[DFT-LDA] an SnS-type monolayer of GeS, at +1% biaxial strain, relaxed from a polar start (remark: not checked against measurements): lattice constant along the armchair axis = 4.004 Å, lattice constant along the zigzag axis = 3.752 Å, thickness between its outer atomic planes = 2.41 Å, polar displacement of the metals along the armchair axis = 0.350 Å, in-plane 2D polarization = 363 pC/m, effective charge of a metal atom over its polar displacement = 4.9 e